DFT results

Ge2 Pd7 Sn1 (space group No. 139), (100) facet, 4.0 Å film
functional: r²SCAN+SOC
remark: doubtful
DOS near EF (about ±0.2 eV): 0.416 states/eV per atom

Mg4PdZn2, (0001) film, about 7 Å thick (on the ordered crystal's own axes), with Cd for the outermost Mg
functional: HSE06
DOS near EF (about ±0.2 eV): 0.342 states/eV per atom

RhCo3Pt2 (space group P-3m1)
functional: r2SCAN
DOS near EF (about ±0.2 eV): 1.028 states/eV per atom
spin polarisation of the electronic states near the Fermi level: -66.74 %
highest spin moment of any atom: 2.108 μ_B

Hf2Nb3TiC6 (space group C2/m), (100) surface, 14.3 Å film
functional: PBEsol
remark: doubtful
DOS near EF (about ±0.2 eV): 0.369 states/eV per atom